substrate-free ZrO$_2$ film 6 cation layers thick, cut parallel to the (001) plane of the monoclinic P21/c crystal, without adsorbed species by r2SCAN+rVV10 (remark: the same calculation in HSE06 missed its lab check; the k-mesh can miss a band edge) -> bulk-referenced ionization potential (average of the two surfaces) 7.62 eV
a free-standing (100) film of 6 cation layers cut from antipolar orthorhombic (Pbca) HfO2, indexed on a 10.0 × 5.2 × 5.0 Å cell, with 2 × (O replaced by 2 F) on each face per 26 Å² cell by one-shot HSE06 on r2SCAN+rVV10 orbitals and geometries (remark: not checked against measurements; the k-mesh can miss a band edge) -> ionisation energy (mean of both faces) 8.34 eV, EA (average of both surfaces) 2.44 eV, calculated bandgap (counting any surface states) 5.9 eV
a free-standing (101) film of 3 cation layers cut from tetragonal (P42/nmc) Hf0.5Zr0.5O2, indexed on a 3.6 × 3.6 × 5.2 Å cell, Hf and Zr in alternate planes, in-plane lattice relaxed, with areas as cut, bare by HSE06 on r2SCAN+rVV10 geometries (remark: not checked against measurements; the film left that phase as it relaxed, and what it became depends on the search; the k-mesh can miss a band edge) -> ionisation energy (mean of both faces) 8.30 eV, EA (average of both surfaces) 2.78 eV, calculated bandgap (counting any surface states) 5.5 eV